Crystal & Space group & Case & Functional & Remark & Result \\
\hline
amorphous Al2O3 on amorphous SiO2 & - & O atom (bonded to 3 Al at 1.71 to 1.87 Å; 1.8 Å from the defect's centre; 1.5 Å into the amorphous Al2O3 from the interface) at an O vacancy with added 2 H (charge 0; 2.2 Å into the amorphous Al2O3 from the interface) in a stack & r2SCAN ΔSCF on HSE06 geometries & atoms' shifts narrowly missed their lab check; one small model of the interface & O 1s core-level shift relative to the same atom in the defect-free structure 0.22 eV \\
amorphous Al2O3 film with TaN(001) top and bottom electrodes and 4.8 × 10¹⁴ cm⁻² of extra oxygen & - & O atom (bonded to 3 Al at 1.75 to 1.80 Å; 2.6 Å from the defect's centre; 4.3 Å into the amorphous Al2O3 from the electrode's outer plane) at interstitial F (2.0 Å into the amorphous Al2O3 from the electrode's outer plane) in a stack & PBEsol ΔSCF on r2SCAN geometries & atoms' shifts narrowly missed their lab check; one small model of the interface; the stack has a lower, rebuilt form & O 1s core-level shift relative to the same atom in the defect-free structure 0.31 eV; initial-state O 1s binding energy shift relative to the same atom in the defect-free structure 0.22 eV; final-state term of ΔEB(O 1s) relative to the same atom in the defect-free model 0.09 eV \\
amorphous In-Ga-Zn-O (In:Ga:Zn = 3:2:1) & - & O atom (neighbours In at 2.03 Å (which has 4 O), Ga at 2.12 Å (4 O), In at 2.15 Å (6 O), In at 2.28 Å (5 O); 2.33 Å from the defect) at an O vacancy holding one H (charge +1; as H on metal; the missing O was bonded to 1 In, 1 Ga and 1 Zn; nearest metals Ga at 1.8 Å, Zn at 1.9 Å, In at 2.3 Å, Ga at 3.2 Å and Ga at 3.5 Å) & HSE06 ΔSCF on r2SCAN geometries & not checked against measurements; a learned potential made the glass; without the cell's charged background, about 0.2 eV higher per unit of positive charge & O 1s core-level binding energy shift relative to the O average in the defect-free film 0.63 eV \\
amorphous In-Ga oxide (In:Ga = 1:1) & - & O atom (neighbours Ga at 1.85 Å (which has 5 O), Ga at 1.90 Å (6 O), Ga at 1.95 Å (5 O); 3.39 Å from the defect) at an O vacancy holding one H (charge +1; as H on metal; the missing O was bonded to 1 In and 2 Ga; nearest metals Ga at 1.9 Å, In at 2.3 Å, Ga at 2.8 Å, In at 3.5 Å and In at 3.6 Å) & r2SCAN ΔSCF & not checked against measurements; a learned potential made the glass; without the cell's charged background, about 0.2 eV higher per unit of positive charge & O 1s core-level binding energy shift relative to the O average in the defect-free film -0.56 eV \\
TiN(001)/a-HfO2/TiN(001) stack & - & O atom (bonded to 3 Hf at 1.99 to 2.31 Å; 2.7 Å from the defect's centre; 4.0 Å into the amorphous HfO2 from the electrode's outer plane) at interstitial O (1.9 Å into the amorphous HfO2 from the electrode's outer plane) in a stack & PBEsol ΔSCF on r2SCAN geometries & atoms' shifts narrowly missed their lab check; one small model of the interface; the stack has a lower, rebuilt form; includes a wider rearrangement of the stack; atoms move off their sites & O 1s core-level shift relative to the same atom in the defect-free structure -0.30 eV; initial-state O 1s binding energy shift relative to the same atom in the defect-free structure -0.64 eV; final-state term of ΔEB(O 1s) relative to the same atom in the defect-free model 0.34 eV \\
amorphous In-Ga-Zn oxide (In:Ga:Zn = 2:3:1) & - & O atom (neighbours Ga at 1.78 Å (which has 4 O), In at 2.05 Å (5 O), In at 2.18 Å (6 O)), defect-free, quenched sample 5 & LAK ΔSCF on r2SCAN geometries & not checked against measurements; a learned potential made the glass & O 1s core-level binding energy shift relative to the O average in the defect-free film -0.16 eV \\
F-covered anatase TiO2(101) surface with 5.2 nm⁻² terminal and 5.2 nm⁻² bridging F & - & O atom (bonded to H and C, and to Ti of the surface; donating an H bond to F) of intact adsorbed iPrOH, coverage 0.86 per nm² & HSE06 ΔSCF on r2SCAN+rVV10 geometries & not checked against measurements & ΔEB(O 1s) relative to O bonded to H and C in the free 2-propanol molecule 1.06 eV \\
α-Al2O3 & - & Ca_Al-V_Al pair, charge -2, atom: O with 1 O at 1.49 Å, 2 Al at 1.87 to 1.93 Å and 1 Ca at 2.16 Å, 1.8 Å from the defect & PBEsol ΔSCF on r2SCAN geometries & such values missed their lab check; less sure, as charge may have moved towards the hole & O 1s XPS chemical shift relative to the defect-free host 1.11 eV \\
a-InGaZnO4 obtained at a quenching rate of 3 K ps⁻¹ & - & O atom (of those within 4 Å) whose 1s level changes most at an O vacancy holding one H (charge -1; with two electrons trapped on metals) & HSE06 ΔSCF on r2SCAN geometries & not checked against measurements; a learned potential made the glass; without the cell's charged background, about 0.2 eV higher per unit of positive charge; some sites may ionize in a larger cell; some sites include a lasting rearrangement of the glass; most sites are probably less stable than at charge +1 & mean O 1s binding energy of the 6 sites bound to 1 In, 1 Ga and 1 Zn minus that of all O atoms in the defect-free film -0.52 eV \\
α-cristobalite SiO2(101) with 4.9 single silanols per nm² & - & O atom (in HMnO; bonded to H and Mn; accepting an H bond from O) of the adsorbed product of the step O-Mn(EtCp)* + H2O → O-Mn(OH)* + EtCpH (earlier: Mn(EtCp)2 binds at O-H and loses EtCp as EtCpH), coverage 0.61 per nm² & HSE06 ΔSCF on r2SCAN+rVV10 geometries & not checked against measurements; the product may have lower forms & ΔBE(O 1s) vs. gas-phase H2O (reference O bonded to 2 H) -2.36 eV \\
amorphous In-Ga-Zn-O (In:Ga:Zn = 10:1:1) & - & O atom (neighbours Ga at 1.84 Å (which has 4 O), Zn at 1.87 Å (4 O), In at 2.12 Å (5 O); 3.91 Å from the defect) at an O vacancy holding one H (charge -1; as H on metal; the missing O was bonded to 2 In and 1 Ga; nearest metals In at 1.6 Å, In at 2.1 Å, Ga at 2.4 Å, Zn at 3.6 Å and In at 3.9 Å) & LAK ΔSCF on r2SCAN geometries & not checked against measurements; a learned potential made the glass; it may ionize in a larger cell; metals trap two of the electrons, and in HSE06 such forms are almost never as stable as charge +1; without the cell's charged background, about 0.2 eV higher per unit of positive charge & O 1s core-level binding energy shift relative to the O average in the defect-free film 0.03 eV \\
amorphous In-Ga-Zn-O (In:Ga:Zn = 1:4:1) & - & O atom (of a hydroxyl; neighbours Ga at 1.93 Å (which has 5 O), In at 2.30 Å (6 O); H at 0.967 Å; 0.97 Å from the defect) at interstitial H (charge +1; as a hydroxyl; nearest metals Ga at 2.4 Å, In at 2.8 Å, Ga at 2.8 Å, Ga at 3.0 Å and In at 3.1 Å) & r2SCAN ΔSCF & a learned potential made the glass; without the cell's charged background, about 0.2 eV higher per unit of positive charge & O 1s core-level binding energy shift relative to the O average in the defect-free film 1.39 eV \\
HfO2/SiO2 on strained Si0.5Ge0.5(001) lattice-matched in plane to Si & - & added O atom (bonded to 1 H at 0.96 Å and 1 Si at 1.64 Å with an angle of 118°; 0.3 Å into the amorphous SiO2 from the Si0.5Ge0.5/SiO2 interface at the channel's upper face) at a Si dangling bond (backed by one Ge, one O and one Si) with added OH (charge 0; 0.2 Å into the amorphous SiO2 from the Si0.5Ge0.5/SiO2 interface at the channel's upper face) in a stack & r2SCAN ΔSCF on HSE06 geometries & atoms' shifts narrowly missed their lab check; one small model of the interface; the alloy is an ordered stand-in & O 1s core-level shift relative to the mean binding energy inside the defect-free amorphous SiO2 on the channel's upper face -0.51 eV \\
amorphous indium gallium oxide with an atomic In:Ga ratio of 2:1 & - & O atom (neighbours Ga at 1.98 Å (which has 4 O), Ga at 2.16 Å (6 O), In at 2.19 Å (6 O), In at 2.24 Å (5 O); 2.29 Å from the defect) at an O vacancy holding one H (charge +1; as H on metal; the missing O was bonded to 1 In and 2 Ga; nearest metals Ga at 1.8 Å, Ga at 2.0 Å, In at 2.6 Å, In at 3.3 Å and In at 3.3 Å) & LAK ΔSCF on r2SCAN geometries & not checked against measurements; a learned potential made the glass; without the cell's charged background, about 0.2 eV higher per unit of positive charge & O 1s core-level binding energy shift relative to the O average in the defect-free film 0.46 eV \\
hexagonal La2O3 & P-3m1 & Al_La-O_i pair, charge -2, atom: O with 6 La at 2.44 to 2.76 Å and 8 O at 2.62 to 3.12 Å, part of the defect & PBEsol ΔSCF on r2SCAN geometries & such values missed their lab check & O 1s BE shift referenced to the mean over O sites in the pristine host -0.96 eV \\
amorphous In-Ga-Zn-O (In:Ga:Zn = 1:2:1) & - & O atom (neighbours Ga at 1.79 Å (which has 3 O), Ga at 1.87 Å (4 O), Zn at 2.01 Å (4 O); 3.62 Å from the defect) at an O vacancy (charge +2; the missing O was bonded to 1 In, 1 Ga and 1 Zn; nearest metals In at 2.1 Å, Zn at 2.3 Å, Ga at 2.6 Å, Ga at 3.7 Å and Ga at 3.9 Å) & LAK ΔSCF on r2SCAN geometries & not checked against measurements; a learned potential made the glass; without the cell's charged background, about 0.2 eV higher per unit of positive charge & O 1s core-level binding energy shift relative to the O average in the defect-free film 0.68 eV \\
rhombohedral LaAlO3 & R-3c & Mg on Al's site next to Si on Al's site, charge 0, atom: O with 1 Si at 1.75 Å, 1 Mg at 2.06 Å and 4 La at 2.53 to 2.86 Å, 1.7 Å from the defect & r2SCAN ΔSCF & such values missed their lab check & O 1s XPS chemical shift relative to the defect-free host 0.18 eV; initial-state contribution to the O 1s core-level shift relative to the perfect crystal 0.13 eV; screening contribution to the O 1s binding-energy shift with respect to the pristine crystal 0.05 eV \\
monoclinic ZrO2 & - & Si_Zr-Sr_Zr pair, charge -2, atom: O with 1 Si at 1.61 Å, 1 Zr at 2.22 Å and 1 Sr at 2.43 Å, 1.6 Å from the defect & r2SCAN ΔSCF & such values missed their lab check & O 1s core-level shift relative to the same site in the perfect crystal 0.12 eV; O 1s BE shift referenced to the mean over O sites in the pristine host -0.10 eV; initial-state contribution to the O 1s core-level shift relative to the same site in the perfect crystal -0.48 eV; core-hole screening component of the oxygen 1s XPS chemical shift vs. the same crystallographic site in the defect-free crystal 0.60 eV \\
amorphous HfO2 on amorphous InGaZnO4 & - & O atom (bonded to 1 Ga at 1.91 Å, 2 Zn at 2.02 to 2.16 Å and 1 Sn at 2.15 Å; bonded to the added Sn; 1.7 Å into the amorphous InGaZnO4 from the interface) at Sn on Ga's site (charge +1; 3.3 Å into the amorphous InGaZnO4 from the interface) in a stack & HSE06 ΔSCF & atoms' shifts narrowly missed their lab check; one small model of the interface; includes a wider rearrangement of the stack & O 1s XPS peak shift toward higher binding energy from the average position inside the amorphous InGaZnO4 before the defect is introduced 0.32 eV \\
HfZrO4 & Pc & Y_Hf-H_i pair, polar orthorhombic phase, Hf and Zr in alternate (001) planes, charge 0, atom: O with 1 H at 0.98 Å, 1 Hf at 2.13 Å, 1 Zr at 2.31 Å and 1 Y at 2.34 Å, 1.0 Å from the defect & PBEsol ΔSCF on r2SCAN geometries & such values missed their lab check & O 1s core-level shift relative to the same site in the perfect crystal 2.09 eV; O 1s BE shift referenced to the mean over O sites in the pristine host 1.86 eV \\
amorphous SiO2 on the (001) surface of β-Ga2O3 & - & O atom (bonded to 3 Ga at 1.84 to 1.92 Å; 1.3 Å into the β-Ga2O3 from the interface) in a stack & r2SCAN ΔSCF on HSE06 geometries & atoms' shifts narrowly missed their lab check; one small model of the interface & O 1s core-level shift (CLS) referenced to the mean binding energy within the β-phase Ga2O3 0.21 eV \\
amorphous Ga-Zn oxide (Ga:Zn = 1:1) & - & O atom (neighbours Ga at 1.88 Å (which has 4 O), Zn at 1.97 Å (4 O), Ga at 2.00 Å (6 O)), defect-free, quenched sample 7 & r2SCAN ΔSCF & not checked against measurements; a learned potential made the glass & O 1s core-level binding energy shift relative to the O average in the defect-free film -0.10 eV \\
(001)Si/Si4O5N2 structure & - & O atom (bonded to 2 Si at 1.60 to 1.72 Å with an angle of 149°; 2.4 Å from the defect's centre; 0.2 Å into the Si from the interface) at interstitial H (charge -1; 0.1 Å into the amorphous Si4O5N2 from the interface) in a stack & PBEsol ΔSCF on HSE06 geometries & atoms' shifts narrowly missed their lab check; one small model of the interface & O 1s core-level shift relative to the same atom in the defect-free structure -0.65 eV; initial-state O 1s binding energy shift relative to the same atom in the defect-free structure -0.63 eV; final-state term of ΔEB(O 1s) relative to the same atom in the defect-free model -0.02 eV \\
amorphous In-Ga-Zn-O (In:Ga:Zn = 5:1:6) & - & O atom (of a hydroxyl; neighbours Zn at 2.04 Å (which has 4 O), Zn at 2.22 Å (5 O), In at 2.52 Å (6 O); H at 0.970 Å; 0.97 Å from the defect) at interstitial H (charge +1; as a hydroxyl; nearest metals Zn at 2.4 Å, Ga at 2.6 Å, Zn at 2.6 Å, Zn at 2.7 Å and In at 2.8 Å) & LAK ΔSCF on r2SCAN geometries & a learned potential made the glass; without the cell's charged background, about 0.2 eV higher per unit of positive charge & O 1s core-level binding energy shift relative to the O average in the defect-free film 1.71 eV \\